r2SCAN+rVV10 run on a rearranged form of bare monoclinic ZrO2(001), after adsorbing 11.2 HF per nm², 1.07 nm² cell (remark: a rebuilt layer, which a real surface needn't reach) finished: mean Bader charge (added F bonded to 2 Zr) = -0.78 e, mean F-Zr bond length (added F bonded to 2 Zr) = 2.127 Å
HSE06 on r2SCAN geometries run on indium zinc oxide (amorphous, 1 In per 2 Zn), O atom (bonded to 4 Zn; 2.81 Å from the defect) at an O vacancy (charge +2; the missing O was bonded to 2 In and 2 Zn; nearest metals Zn at 2.3 Å, Zn at 2.3 Å, In at 2.7 Å, In at 3.0 Å and Zn at 3.0 Å) (remark: such values missed their lab check; a learned potential made the glass) finished: quadrupole coupling C_Q of ¹⁷O = 3.09 MHz
r2SCAN run on gallium nitride, Ga-site Mn adjacent to interstitial Be, lowest formation energy configuration for each q (remark: the pair may not be bound; not checked against measurements) finished: lowest principal value of the elastic dipole (positive if it expands the crystal) (charge +3, Fermi level at the valence band top) = 6.1 eV, middle principal value of the elastic dipole (positive if it expands the crystal) (charge +3, Fermi level at the valence band top) = 10.2 eV, highest principal value of the elastic dipole (positive if it expands the crystal) (charge +3, Fermi level at the valence band top) = 16.0 eV
PBEsol on r2SCAN+rVV10 geometries run on TiN/o-Hf₀.₅Zr₀.₅O₂/TiN stack in short circuit ((001)-oriented Pca2_1 film, Ti-terminated (111) electrodes), 8 cation planes thick, ordered alloy, rock-salt TiN strained to fit the film, single domain, polarization counted from cubic fluorite, with Al in place of all the outermost cations and 1/2 O removed for each outermost cation at its top interface (remark: not checked against measurements; an interface reacted) finished: difference between the polarities in the two interfaces' mean electron barrier (polarized up minus down) = -0.21 eV, energy difference between the polarities (polarized up minus down) = -0.47 J/m²
r2SCAN run on Si vacancy near the Si₄O₅N₂/Si(001) interface, Si side of interface 1, 5.1 Å in, site bound to 4 Si (remark: one site in one model; shallow levels aren't counted; a nearby site is lower; a lower state of another sort isn't counted) finished: stable charge across the gap of Si = 0.00 e
PBEsol run on tungsten carbide (space group P6̄m2, #187), Ta randomly substituted for W, defect-to-lattice-site ratio 11.8:100, corresponding to 24% of the tungsten positions finished: shortest distance from Ta to the nearest Ta = 2.84 Å, shortest distance from Ta to the nearest W = 2.83 Å, shortest distance from Ta to the nearest C = 2.18 Å, shortest distance from W to the nearest W = 2.83 Å, shortest distance from W to the nearest C = 2.15 Å, shortest distance from C to the nearest C = 2.72 Å
r2SCAN run on α-SnO (space group P4/nmm), K on Sn's site next to interstitial H, charge 0, C1 but nearly Cs symmetry (remark: the structure may be metastable in r2SCAN) finished: bond length H-O (at the defect) = 0.982 Å, net spin moment = 0 μB
rev-vdW-DF2//r2SCAN+rVV10 run on amorphous Ta2O5 with 4.7 OH per nm², reaction O-Ti(NMe2)3* + H2O → O-Ti(NMe2)2(OH)* + HNMe2 (co-reactant's ligand exchange; following O-H* + Ti(NMe2)4 → O-Ti(NMe2)3* + HNMe2; the grafted Ti is bonded to two O and one OH of the surface), 1.27 nm² cell (remark: not checked against measurements; one patch of a glass that a learned potential made) finished: adsorption energy before reaction (negative if bound) = -0.81 eV, reaction energy (from the separated reactants to the separated products, at the best site found) = -1.10 eV
rev-vdW-DF2 run on one-third dissociated H₂S monolayer on zinc-blende ZnS(110) (one molecule per surface Zn, fragments SH and H), band of the Mo-Cl stretch of Cl bonded to Mo (mixed with the skeletal bend at Mo bonded to Cl, two O and S; one mode per cell) at the reacting site after the step S-H* + MoO2Cl2 → S-MoO2Cl* + HCl, 1.2 nm² supercell (remark: the product may have lower forms) finished: mean length of the stretching bonds = 2.275 Å
r2SCAN on r2SCAN+rVV10 geometries run on hydroxylated α-Al₂O₃(0001) (5.1 terminal OH/nm², 5.1 bridging OH/nm²), N atom (in C4H13N2Si; bonded to 2 C and Si) of the adsorbed product of the step O-H* + SiH(NMe2)3 → O-SiH(NMe2)2* + HNMe2, areal coverage of 0.73 per square nanometer (remark: the product may have lower forms) finished: Bader charge of N (ground state) = -1.58 e, Bader charge of N (with the core hole, counting its charge) = -1.33 e, adsorbate's gain of Bader electrons with the core hole (which overstates the charge transfer) = 0.10
HSE06 on r2SCAN geometries run on gallium zinc oxide (amorphous, 1 Ga per 2 Zn), Zn atom (bonded to 4 O at 1.94 to 2.03 Å) (the higher in coupling of 2 such), defect-free, melt-quenched sample 5 (remark: such values missed their lab check; a learned potential made the glass) finished: quadrupole coupling C_Q of ⁶⁷Zn = 21.1 MHz
PBEsol run on uncovered (110) face of copper, band of the symmetric C-H stretch of CH3 bonded to Si (3 modes per cell) at the reacting site after the step SiMe3(NMe2) → SiMe3* + NMe2*, 1.1 nm² supercell (remark: such values missed their lab check in r2SCAN+rVV10; the product may have lower forms) finished: harmonic wavenumber (intensity-weighted mean) = 2912 cm-1
HSE06-D3(BJ)//r2SCAN+rVV10 run on Ge(111), with one H on each top Ge atom, etch step (*Ge)Si(OH)3 + HCl(g) → *GeH + SiCl(OH)3(g) (HCl breaking the last Si-Ge back bond), 1.25 nm² cell (remark: its k-points omit Γ, so the gap may be too wide) finished: lowest unoccupied level of the slab (after the step, with any gaseous product gone, relative to vacuum) = -3.05 eV
DD-r2SCAN run on β-silicon carbide, Si-site B adjacent to antisite C on the Si sublattice, lowest formation energy configuration for each q (remark: the pair may not be bound; not checked against measurements) finished: relaxation volume (charge -1, Fermi level at the valence band top) = -15.5 Å³, relaxation volume (charge -1, Fermi level at the conduction band bottom) = -15.2 Å³, slope of the formation energy with tensile biaxial strain in the (001) plane (charge -1, Fermi level at the valence band top, minimum over orientations) = 305 meV/%, slope of the formation energy with tensile biaxial strain in the (001) plane (charge -1, Fermi level at the valence band top, maximum over orientations) = 311 meV/%, slope of the formation energy with tensile strain under uniaxial stress along [110] (charge -1, Fermi level at the valence band top, minimum over orientations) = 162 meV/%, slope of the formation energy with tensile strain under uniaxial stress along [110] (charge -1, Fermi level at the valence band top, maximum over orientations) = 166 meV/%
r2SCAN+rVV10//rev-vdW-DF2 run on reaction Al(iPr-amd)Cl* → Al(iPr-amd)* + Cl* on Al-terminated NiAl(100), iPr-amd: N,N'-diisopropylacetamidinate (remark: this method puts whole depositions too far uphill) finished: reaction energy (each species adsorbed separately) = 0.07 eV
LDA run on P42/nmc HfO₂ containing 3.12 cation% Sr, compensating O vacancies on 1.56% and further uncompensated O vacancies on 1.56% of the O sites, fully relaxed, single Hf₃₁SrO₆₂ SQS (remark: not checked against measurements; the tetragonal cell is distorted, and is tetragonal only on average) finished: mean optical permittivity = 5.33
PBEsol run on scandium trialuminide (space group Pm3̄m, #221), L12 structure, P = 8 GPa held constant, [111] uniaxial tension, other stresses relaxed, stress and strain zeroed at the hydrostatic state (remark: not checked against measurements) finished: ideal tensile strength (first peak of the true stress) = 25.1 GPa, engineering tensile strain at the peak stress = 32.5 %
HSE06 run on α-quartz silica (space group P3₂21, #154), Si-site Ir, charge -2, spin 1/2, about C1 symmetry, nucleus: Si with 4 O at 1.58 to 1.64 Å, 3.04 Å from the atom with the most spin finished: net spin on the atom (in its Voronoi cell) = 0.001 electrons, net d spin on the atom (in its PAW sphere) = 0.002 electrons
HSE06 on r2SCAN geometries run on amorphous In-Ga oxide (In:Ga = 1:2), Ga atom (bonded to 4 O; 1.53 Å from the defect) at an O vacancy (charge 0; the missing O was bonded to 3 Ga; nearest metals Ga at 1.5 Å, Ga at 1.6 Å, Ga at 2.6 Å, In at 3.1 Å and Ga at 3.4 Å) (remark: such values missed their lab check; a learned potential made the glass) finished: quadrupole coupling C_Q of ⁷¹Ga = -9.9 MHz
LAK on r2SCAN geometries run on InGaZnO₄ (amorphous, quench rate = 3 K/ps), O atom (bonded to 1 In and 3 Zn; 3.49 Å from the defect) at an O vacancy with one H 2.2 Å away (charge -1; as H on metal; the missing O was bonded to 2 Ga and 1 Zn; the metals nearest to the vacant site are Ga at 1.6 Å, Ga at 1.6 Å, Zn at 2.1 Å, Ga at 3.2 Å and Zn at 3.4 Å) (remark: such values missed their lab check; a learned potential made the glass; metals trap two of the electrons, and in HSE06 such forms are almost never as stable as charge +1; the sign means little, as η is near 1) finished: quadrupole coupling C_Q of ¹⁷O = -0.96 MHz
rev-vdW-DF2 run on bare W(110), ordered monolayer of the alcohol C10H5F17O (R-OH → RO* + ½ H2, R = 1H,1H,2H,2H-perfluorodecyl), 2.36 molecules per nm², 1 per cell (remark: not checked against measurements) finished: reaction energy per molecule (from the uncoated surface and the gas, negative if favourable) = -2.25 eV, reaction energy per area (from the uncoated surface and the gas, negative if favourable) = -5.3 eV/nm², work function of the uncoated surface = 5.06 eV
HSE06 run on HfZrO4 (space group Pc), Ti on Hf's site, net spin 1 μB at charge -1 and 2 μB at charge -2 (remark: the host also self-traps holes; such energies were too low in their lab check) finished: vertical emission energy if radiative (hole capture at charge -2) = 4.16 eV
HSE06 run on zircon-type ZrSiO₄, Zr-site Cd (remark: the host's gap may be too narrow) finished: transition level above valence band (0/-2) = 1.01 eV, transition level below conduction band (0/-2) = 5.45 eV
harmonic transition-state theory on RPBE//rev-vdW-DF2 run on reaction Ru(acac)2(CO)* → Ru(acac)(CO)* + acac* on Ru(10-15), acac: acetylacetonate (remark: the barrier may be too low, as DFT didn't follow the whole path) finished: log10 of the forward rate constant in s⁻¹ (200 °C) = 10.4, log10 of the forward rate constant in s⁻¹ (300 °C) = 10.8, log10 of the forward rate constant in s⁻¹ (400 °C) = 11.0, log10 of the backward rate constant in s⁻¹ (300 °C, per site at unit coverages) = 1.7
ωB97M-V//ωB97X-D3(BJ) run on gas-phase abstraction Ru(C2H5)Cp(CO)2 + O → Ru(C2H4)Cp(CO)2 + OH finished: Eckart tunneling factor at the highest transition state (100 °C) = 1.4, Eckart tunneling factor at the highest transition state (200 °C) = 1.3, Eckart tunneling factor at the highest transition state (300 °C) = 1.2, Eckart tunneling factor at the highest transition state (400 °C) = 1.1
r2SCAN+rVV10 run on Si(001)-2×1 with all other surface sites capped by H, gain peak (mostly the symmetric Si-H stretch of SiH3 bonded to Ge) in the infrared difference spectrum (after less before, reacting groups only, field normal to the surface, 20 cm-1 line width) of the step SiH3CH3(g) → SiH3* + CH3* (at the two atoms of one dimer (bare Si and bare Ge)), 2.4 nm² supercell (remark: not checked against measurements; the product may have lower forms) finished: infrared intensity gained (per cell, as that of one line of the same height) = 33 km/mol
r2SCAN run on amorphous Ga2O3, Ga atom (bonded to 4 O; to 5 O without the defect; 2.24 Å from the defect) at an O vacancy (charge +2; the missing O was bonded to 3 Ga; nearest metals Ga at 2.0 Å, Ga at 2.2 Å, Ga at 2.6 Å, Ga at 3.1 Å and Ga at 3.4 Å) (remark: such values missed their lab check; a learned potential made the glass) finished: quadrupole coupling C_Q of ⁷¹Ga = 14.5 MHz, field-gradient asymmetry η = 0.31
r2SCAN+rVV10 run on wurtzite-phase Al₀.₆₇Sc₀.₃₃N (0001) layer between two grounded Co (0001) contacts, thickness: 8 cation planes, alloy ordering: zigzag chains of the minority cation, electrodes: hcp Co strained to the film, model: abrupt, single-domain (remark: the same calculation in HSE06 missed its lab check; an electrode reconstructed) finished: electron barrier (interface that the polarization points away from) = 1.44 eV, electron barrier (interface that the polarization points toward) = 1.56 eV, hole barrier (interface that the polarization points away from) = 1.87 eV, hole barrier (interface that the polarization points toward) = 1.75 eV
r2SCAN molecular dynamics run on HfO2, recoiling O atom, monoclinic baddeleyite structure, axes a < b < c, β = 99°, bonded to 3 Hf, 192-atom cell at 0 K, kicked along [0.28 -0.91 -1], 45° from pointing at a bonded neighbour, on a line that passes 0.3 Å from the O atom 2.5 Å ahead (remark: not checked against measurements) finished: energy stored in the relaxed damage (after a recoil of 39.1 eV) = 5.08 eV, energy stored in the relaxed damage (after a recoil of 42.8 eV) = 5.08 eV
r2SCAN ΔSCF on r2SCAN+rVV10 geometries run on uncovered (0001) face of cobalt, surface Co atom (bonded to 9 Co, and to O of the adsorbate; 0.2 Å above the adsorbate-free surface's top heavy atom; one of 2 alike) beside intact adsorbed O3, areal coverage of 1.19 per square nanometer (remark: at best metastable, as a reacted form is lower; about the mean of a spin-split line) finished: core-level Co 2p3/2 binding-energy shift (relative to the substrate's own line) = 0.16 eV, initial-state part of the Co 2p3/2 shift (relative to the substrate's own line) = 0.10 eV, final-state (screening) part of the Co 2p3/2 shift (relative to the substrate's own line) = 0.06 eV
ωB97M-V//ωB97X-D3(BJ) run on entrance-channel complex of the gas-phase MoF₅ + SiH(CH₃)₃ → MoHF₄ + SiF(CH₃)₃ exchange reaction, doublet state (remark: not checked against measurements) finished: enthalpy at 298 K relative to the separated reactants = -50.3 kJ/mol
HSE06 run on aluminum nitride, Al-site Ti, charge 0, spin 1/2, about Cs symmetry, nucleus: Al with 4 N at 1.88 to 1.90 Å, 3.03 Å from the atom with the most spin, mean of 2 alike (remark: the isotropic part lacks core polarization) finished: principal ²⁷Al hyperfine value (smallest in size) = 15.1 MHz, principal ²⁷Al hyperfine value (middle in size) = 15.8 MHz, principal ²⁷Al hyperfine value (largest in size) = 17.9 MHz